{"formula": "MgB2C2", "sg": "Pnnm", "xc": "TASK", "calculated direct gap Eg,dir [eV]": 2.445}